DFT results

* Ba2NiF6, (0001) film, about 9 Å thick (on the ordered crystal's own axes), with Ca for the outermost Ba: PBEsol+DMFT largest long-lived d-shell local moment in the paramagnetic state 1.923 μ_B, highest instantaneous on-site magnetic moment of the d electrons 1.943 μ_B
* Au6Cu5In, (001) film, about 13 Å thick ({110} on the underlying cubic axes), with Pt for the outermost Au: PBEsol density of electronic states g(E) within roughly 0.2 eV on either side of the Fermi level 0.355 states/eV per atom
* CoPdNi₂ (No. 187): SevenNet-0 (machine-learned potential) isotropic shear modulus μ (Hill approximation) 61.14 GPa, VRH-averaged elastic modulus E 166.1 GPa, single-crystal elastic constant C11 286.2 GPa, single-crystal elastic constant C12 184.2 GPa, single-crystal elastic constant C13 110.6 GPa, single-crystal elastic constant C33 374.0 GPa
* ordered Hf₀.₅Zr₀.₅S₁.₅Te₀.₅ (No. 164), neutral sulfur on the hafnium site, 36-atom cell: r²SCAN+D3(BJ) density of electronic states g(E) within roughly 0.4 eV on either side of the Fermi level 0.270 states/eV per atom